First-principles data

Task: estimate the HSE06 result for Mn substituting for Cr (next to 8 Au and 4 Cr) in Cr3Au5 (space group Cmmm) (1 in 12) (remark: not the ground state; doubtful: it includes the strain energy of another functional's geometry).
Answer: substitution energy -0.66 eV

Q: What does HSE06 give for Br_S (site 2 of 2) in orthorhombic Sc2S3 (space group Fddd) (1 out of 24)?
A: The calculated widest gap near the Fermi level is 1.984 eV and the calculated gap between filled and empty levels is 0.000 eV.
In experiments on undoped Sc2S3 (Fddd), the band gap is 2.8 eV.

Q: What does PBEsol+DMFT give for the (0001) facet of hexagonal Ni3In (space group P63/mmc) (8.3 Å slab)?
A: The largest lasting moment of a d shell in the paramagnet is 0.318 μB, the largest instantaneous moment of a d shell is 1.012 μB and the mass enhancement of the quasiparticles is 2.179.

Task: estimate the HSE06 result for the (110) facet of tetragonal MgHgTe2 (space group I-42d) (13.7 Å slab).
Answer: surface energy 0.23 J/m²

Q: What does r²SCAN+rVV10 give for Sn substituting for Pb in PbRu2TiO6 (space group R3) (1 in 4)?
A: The density of states within about 0.4 eV of the Fermi level is 0.354 states/eV per atom, the spin polarisation near the Fermi level is -58.75 %, the net spin moment of the cell is 6 μB and the largest spin moment on one atom is 0.834 μB.

Q: What does r²SCAN+rVV10 give for Se substituting for P in LaNiP (space group P63/mmc) (1 in 12)?
A: The substitution energy is -0.16 eV.

Task: estimate the r2SCAN result for the (110) facet of tetragonal Co4Ni (space group I4/m) (11.6 Å slab).
Answer: work function 4.24 eV

Task: estimate the r2SCAN result for monoclinic NiRhCo8Pt (space group Cm).
Answer: magnetic moment 1.56 μB per atom

Task: estimate the r2SCAN result for V_Ti[0] in tetragonal LaTi2Rh2 (space group I4/mmm) (25 atoms/cell).
Answer: density of states within about 0.4 eV of the Fermi level 0.917 states/eV per atom

Q: What does LDA give for hexagonal Ta3CN2 (space group P-6m2)?
A: The density of states within about 0.4 eV of the Fermi level is 0.387 states/eV per atom.

Task: estimate the PET-OMAD-S (machine-learned potential) result for Hg substituting for Au in La3AuGa3Ge2 (space group P31m) (1 in 6).
Answer: substitution energy 0.91 eV

Task: estimate the PBEsol result for Ga_P[0] (next to 4 Ga) in trigonal InGa2Al3P6 (space group P3m1) (48 atoms/cell).
Answer: calculated gap between filled and empty levels 0.000 eV

Task: estimate the r2SCAN result for the (110) facet of tetragonal Mn2Fe2PdNi3 (space group P4/mmm) (3.7 Å slab).
Answer: work function 4.44 eV

Q: What does optB88-vdW give for V_S[0] (site 1 of 3) in a sheet of Hf2S3Te (36-site supercell, all Δμ = 0 relative to the elemental phases) (remark: doubtful: it includes the strain energy of another functional's geometry)?
A: The formation energy is 4.23 eV.

Q: What does r2SCAN give for Mo3WO6 (space group R3)?
A: The density of states within about 0.4 eV of the Fermi level is 0.147 states/eV per atom and the energy of mixing from Mo2O3 and W2O3 in the R-3c structure is -7.017 meV/atom.

Task: estimate the MACE-MPA-0 (machine-learned potential) result for tetragonal LaSbO4 (space group I41/a).
Answer: elastic constant C44 33.19 GPa, Poisson's ratio (Hill average) 0.396, longitudinal speed of sound in a polycrystal 4.965 km/s, transverse speed of sound in a polycrystal 2.059 km/s and elastic Debye temperature 283.2 K